* Ca₂Si₂As₃Br₃ [No. 8]: PET-OMAD-S (machine-learned potential) lowest zone-centre optic mode frequency (negative when imaginary) -35.12 cm^-1
* rhombohedral Sb, neutral boron at an interstitial site (Bᵢ), 32-atom cell, from the pure elements: PBE+D4 (remark: doubtful: it includes the strain energy of another functional's geometry) defect formation energy 2.75 eV
* Al₂PAs [No. 160], (112̄0) surface, 9.9 Å film: DFT-PBEsol surface energy σ 0.89 J m⁻²
* beta-GaN: PBE0 theoretical bandgap energy 3.77 eV [measured: band gap = 3.23 eV (zincblende, 298 K)]
* In₂SeS, isolated sheet: WC (remark: doubtful) ionization energy 6.13 eV
* In2AlAs3 [I-4m2], (100) surface, 10.5 Å film: HSE06@PBE electron affinity (EA) 3.89 eV
* PbBr₂ [No. 156], isolated sheet, 4 layers: HSE06@PBE (remark: doubtful) electron affinity (EA) 4.01 eV
* beta-HgS, (110) surface, 16.7 Å film: DFT-HSE06 ionization energy 6.08 eV [measured: HgS (phase not stated): ionisation energy = 5.9 eV (photoelectric threshold)]
* HfSeTe [No. 156], isolated sheet, 2 layers: PW91 (remark: doubtful) E_vac − EF 4.90 eV
* NbS2, neutral Nb vacancy in a sheet, 36-atom cell: DFT-r2SCAN thickness d from the bottommost to the topmost atom 3.310 Å, average outward displacement of the defect's nearest neighbors 0.201 Å, greatest distance moved by any host atom 0.203 Å
* Li₂NaSb [No. 186]: DFT-PBEsol bulk modulus 26 GPa
* InAgS₂ [No. 166], (112̄0) surface, 7.6 Å film: DFT-PBE electron affinity (EA) 3.85 eV
* GeTe, sheet: DFT-PBEsol electron affinity (EA) 3.42 eV
* NbTaP₂ [No. 44], (100) surface, 9.9 Å film: DFT-PBEsol surface energy σ 3.03 J m⁻²
* In₄HgMgS₈ [No. 216]: DFT (LDA) (remark: doubtful: it includes the strain energy of another functional's geometry) heat of formation -0.78 eV atom⁻¹
* GaSBr [No. 59], isolated sheet, 1 layer: PBE0@PBE theoretical bandgap energy 3.01 eV
* VWN2 [Imm2], (100) surface, 7.0 Å film: r2SCAN+SOC E_vac − EF 4.63 eV
* Pb₅AlS₂Se₂Te₂ [No. 8], close pair: DFT-PBEsol (remark: doubtful) pair interaction energy (negative = attractive) 0.043 eV
* D023 Al₃Zr, (100) surface, 4.0 Å film: EAM (force field) surface energy σ 1.09 J m⁻²
* 1T-HfS2 [P-3m1]: PBE0@PBE theoretical bandgap energy 2.39 eV [measured: band gap = 1.96 eV (indirect)]
* Al₂B₃N₅ [No. 160], germanium dopant on an aluminum site (Ge_{Al}) (site 2 of 2), 1 in 8: DFT (LDA) (remark: doubtful) net magnetic moment of the simulation cell (spin only) 0.321 Bohr magnetons, maximum spin magnetic moment on a single atom 0.010 Bohr magnetons
* Co2NiCl5Br [Cm]: vdW-DF2 theoretical bandgap energy 0.56 eV
* Mo₃Nb₂ [No. 139], (110) surface, 4.5 Å film: rev-vdW-DF2 theoretical bandgap energy 0.00 eV
* NiMnTe₂ [No. 166], (112̄0) surface, 7.6 Å film: DFT-PBEsol surface energy σ 0.67 J m⁻²